Calculated properties

SiO2 film on (1-100)-oriented 4H-SiC, model's 5 C atoms bonded to three Si and one O in the 4H-SiC in a stack by PBEsol on HSE06 geometries (remark: atoms' shifts narrowly missed their lab check; one small model of the interface) => mean initial-state C 1s binding-energy shift (relative to the mean line inside the 4H-SiC) 1.21 eV, lowest initial-state C 1s binding-energy shift (relative to the mean line inside the 4H-SiC) 1.04 eV, highest initial-state C 1s binding-energy shift (relative to the mean line inside the 4H-SiC) 1.49 eV